{"compound": "SrPd11Si", "space_group": "C2/m, no. 12", "method": "r²SCAN", "Sr 4d partial density of states at the Fermi level per eV per Sr atom": 0.17, "Pd 4d partial density of states at the Fermi level per eV per Pd atom": 0.92, "Si 3p partial density of states at the Fermi level per eV per Si atom": 0.20}
{"compound": "ZrPd4As2", "space_group": "P4_2/mnm, no. 136", "method": "r²SCAN", "arsenic 4p occupation number per atom": 3.6, "occupied As 4p band center relative to the Fermi level [eV]": -4.68}
{"compound": "V(SO4)F", "space_group": "P-1", "method": "r2SCAN+U", "electron effective mass [m_e]": 6.50}
{"compound": "Rb3Cu2InF9", "space_group": "C2/m, no. 12", "method": "HSE", "calculated electronic band gap [eV]": 0.0}
{"compound": "Y2CuSe", "space_group": "Cmcm, no. 63", "method": "r²SCAN", "mean atoms-in-molecules (AIM) charge on Y [e]": 1.62, "mean atoms-in-molecules (AIM) charge on Cu [e]": -1.61, "mean atoms-in-molecules (AIM) charge on Se [e]": -1.62}
{"compound": "La3Te2S", "space_group": "P-3m1, no. 164", "method": "r2SCAN+rVV10", "ħω_p [eV]": 3.67, "RMS Fermi velocity [×10⁵ m/s]": 4.91, "ρ·λ [×10⁻¹⁶ Ω m²]": 19.0, "lowest plasma frequency ω_p [eV]": 3.51, "highest plasma frequency ω_p in any direction [eV]": 3.96, "ρλ product along the best axis [×10⁻¹⁶ Ω m²]": 16.3}
{"compound": "LuCu2O4", "space_group": "C2/c, no. 15", "method": "r²SCAN", "electron DOS mass m_de [m_e]": 1.6, "effective density of states in the conduction band at 300 K [cm^-3]": 5.1e+19, "energy distance to the next-lowest conduction band with the same spin orientation [eV]": 0.49, "hole effective mass [m_e]": 4.7, "density of states effective mass of holes [m_e]": 7.6, "valence band effective density of states N_v at 300 K [cm^-3]": 5.3e+20}
{"compound": "PbCu2TeO6", "space_group": "P1", "method": "r²SCAN", "formation energy per atom [eV/atom]": -0.9}